formula	space group	system	functional	result
hexagonal SrCuBi	No. 194	-	r2SCAN+D3(BJ)-ATM+SOC	formation energy -0.61 eV/atom
Sc3Ni4P4	C2/m	neutral P vacancy (6-fold site), 33-atom cell, from the pure elements	GGA-PBEsol	formation energy 3.70 eV